DFT results

ordered Sn0.5Si0.5O2 (space group P6_3mc), using the GeSiO4 cell parameters / DFT (PBEsol) / electron band mass 0.59 m_0